formula; case; method; remark; result
the reaction CCHCHCCHCC* → CHCCHCC* + CHC* on Mo(110); -; rev-vdW-DF2; not checked against measurements; ΔrE for separately adsorbed species -0.62 eV
protonation of adsorbed acac by NH₃* to form Hacac* and NH₂* on Ru(101̄1); Hacac: acetylacetone (enol), acac: acetylacetonate; r2SCAN+rVV10//rev-vdW-DF2; not checked against measurements; ΔrE for separately adsorbed species 0.46 eV
clean tungsten (110) surface; "reaction MoOF4 → MoF4* + O* at a full inhibitor layer of bis(dimethylamino)dimethylsilane (bound by SiMe2(NMe2)2 → SiC4H12N* + C2H6N*; 1.3 per nm²), 1.48 nm² supercell"; optB88-vdW//r2SCAN+rVV10; not checked against measurements; E(adsorbed products) − E(separated reactants) -2.67 eV